DFT results

With rev-vdW-DF2, we obtain for PbLa₂I₂ (R3̄m) ((001) biaxial strain, ε = -0.5%) a threshold energy for strong absorption (10 per micrometer) of 0.518 eV, a reflectivity at 589 nm of 28.35 %, an index of refraction at 589 nm of 2.575, an extinction coefficient at 589 nm of 1.263, an index of refraction at 193 nm of 1.138 and an extinction coefficient at 193 nm of 1.866.
With r2SCAN, we obtain for ordered Ga₀.₅Al₀.₅N (C2/m) a density ρ of 5.862 g/cm³, an avg. NN distance r_NN of 2.051 Å, a cell parameter a of 9.693 Å, a unit-cell edge length b of 2.921 Å, a cell parameter along the c axis of 5.067 Å and a lattice angle β of the conventional cell of 100.0 deg.
With r2SCAN, we obtain for TaLaMg₂O₆ (R3̄) a bulk modulus of 162 GPa.
With vdW-DF-cx, we obtain for Al₂Cu₃La (P6/mmm) a ΔH_f of -0.28 eV per atom.